Crystal; Symmetry; Case; experimental value; Functional; Remark; Result
InSb2GaAlAs5; No. 8; -; -; PBEsol; -; computed band gap Eg 0.00 eV
MgYZn4; No. 191; -; -; HISS; -; density of states within about 0.2 eV of the Fermi energy 0.401 states/eV per atom
Ba3Mg2As4; No. 12; at 6 GPa; -; PBEsol; -; minimum optical phonon frequency ω_min at the Γ point (imaginary modes negative) 69.46 cm⁻¹
TaTiV2N4; No. 25; -; -; MACE-MPA-0 (machine-learned potential); -; mean atomic volume 9.6 Å3/atom
Ca3Zn; No. 221; on the lattice of Ca3Mg; -; PBEsol+D3(BJ); doubtful; mean Fermi speed 2.750 10⁵ m/s
MgCd4S3Te2; No. 160; -; -; MACE-MPA-0 (machine-learned potential); -; "G_Hill 13.55 GPa; Young's modulus (Voigt–Reuss–Hill average) 36.66 GPa; single-crystal elastic constant C11 60.70 GPa; single-crystal elastic constant C12 34.57 GPa; single-crystal elastic constant C13 27.93 GPa; single-crystal elastic constant C33 71.27 GPa"
inverse Heusler Mn2FeGa; No. 216; -3% biaxial strain in the (001) plane, other dimensions held; -; PBEsol+SOC; doubtful; "density of states within about 0.2 eV of the Fermi energy 0.928 states/eV per atom; max. atomic spin moment ms 2.672 μB; maximum magnitude of the site-projected orbital moment 0.031 μB"
LaZr3; No. 187; -; -; r2SCAN; -; "density ρ 6.611 g/cm³; mean nearest-neighbour (NN) spacing 3.190 angstrom; lattice parameter a 3.309 angstrom; lattice parameter c 10.93 angstrom; mean distance between the lanthanum site and the 12 closest atoms 3.416 angstrom"
Sn2PbSi; I-42d; -2% uniaxial strain along [110]; -; r2SCAN+SOC; -; density of states within about 0.2 eV of the Fermi energy 0.052 states/eV per atom
ZrAuZn2; No. 123; -; -; HSE06; without LO-TO splitting; ω_max(Γ) 219 cm⁻¹
Mn; No. 166; -; -; MEAM (force field); without LO-TO splitting; ω_max(Γ) 212 cm⁻¹
cubic Cs2AgBiBr6; -; -; band gap 1.9 eV (double perovskite); HSE06; -; computed band gap Eg 2.23 eV